First-principles data

Q: What does r²SCAN give for TaNi$_{9}$Ga$_{2}$ in P4/mmm, no. 123?
A: The electrons per atom (filled shells, Ga 4p) is 2.5 and the band centre from the Fermi level (filled shells, Ga 4p) is -4.33 eV.

Task: estimate the r²SCAN result for NbWIrPt in Pmmm.
Answer: mean interband ε2 from 800 to 2500 nm 26

Q: What does r²SCAN+U give for CaFeV(P$_{2}$O$_{7}$)$_{2}$ in P1, no. 1?
A: The nearest neighbours (P–O) is 1.49 Å, the nearest neighbours (Fe–O) is 1.93 Å, the nearest neighbours (V–O) is 1.96 Å and the nearest neighbours (Ca–O) is 2.30 Å.

Q: What does HSE06 give for CsNaSnF$_{6}$ in P312, no. 149?
A: The computed least direct gap is 7.83 eV, the computed band gap with spin-orbit coupling is 7.79 eV and the computed least direct gap with spin-orbit coupling is 7.79 eV.

Q: What does r²SCAN shifted to the HSE06 gap give for Rb$_{2}$Mg$_{3}$NbF$_{12}$ in R$\bar{3}$m, no. 166?
A: The computed onset above band gap is 4.02 eV, the onset of direct absorption at 10 per μm is 8.49 eV, the direct absorption at 589 nm is 0.00 per μm and the efficiency of an ideal solar cell 0.5 μm thick by direct absorption is 0.1 %.

Q: What does r²SCAN+rVV10 give for CsRbNpS3 in C2/c?
A: The hole mass (at 3° from c) is 2.8 m_e, the hole mass (along b) is 13 m_e and the hole mass (at 3° from the normal to the bc plane) is 19 m_e.

Task: estimate the r²SCAN + spin-orbit coupling result for TlSrSbI6 in P312.
Answer: valence spin splitting 220 meV, valence spin splitting coefficient α 0.88 eV Å, conduction spin splitting 0.00 meV and conduction spin splitting coefficient α 0.13 eV Å

Task: estimate the r²SCAN result for SrCaZnGa in Amm2.
Answer: absorption of a small sphere in water (400 to 700 nm) 34 μm²/μm³ and absorption of a small sphere in water (700 to 1350 nm) 5.9 μm²/μm³

Q: What does r²SCAN give for VCr3Mn4 in Pmmm?
A: The mean Bader charge (V) is 0.55 e, the mean Bader charge (Cr) is 0.14 e and the mean Bader charge (Mn) is -0.24 e.

Task: estimate the r²SCAN+rVV10 shifted to the HSE06 gap result for K$_{2}$InPuCl$_{8}$ in P2/m, no. 10.
Answer: onset of direct absorption at 1 per μm 5.16 eV, computed onset above band gap 1.71 eV, onset of direct absorption at 10 per μm 6.31 eV, direct absorption at 589 nm 0.00 per μm and efficiency of an ideal solar cell 0.5 μm thick by direct absorption 0.0 %

Q: What does r²SCAN give for Nb4CoNi in I422?
A: The reflectance (450 nm) is 58 %, the reflectance (550 nm) is 60 %, the reflectance (633 nm) is 64 % and the reflectance (650 nm) is 64 %.

Q: What does r²SCAN+U+rVV10 give for K3Cu2PuCl9 in C2/m?
A: The magnetisation is 0.12 T and the spin polarisation at Fermi level is 100 %.

Q: What does r²SCAN give for LuCo$_{3}$ in R$\bar{3}$m, no. 166?
A: The density is 10.4 g/cm³.

Q: What does r²SCAN give for La8Ge5Se in I-4?
A: The electrons per atom (filled shells, Ge 4p) is 3.0, the band centre from the Fermi level (filled shells, Ge 4p) is -1.65 eV, the electrons per atom (filled shells, Se 4p) is 4.5 and the band centre from the Fermi level (filled shells, Se 4p) is -4.33 eV.

Task: estimate the r²SCAN shifted to the HSE06 gap result for AgAuS$_{4}$ in P2/c, no. 13.
Answer: refractive index at long wavelengths 3.33, electronic permittivity 11.1, refractive index at 589 nm 3.67, birefringence at long wavelengths 0.917, birefringence at 589 nm 1.422 and onset of direct absorption at 1 per μm 1.57 eV

Task: estimate the r²SCAN result for beta-Mg$_{2}$P$_{2}$O$_{7}$.
Answer: mean electron effective mass 0.48 electron masses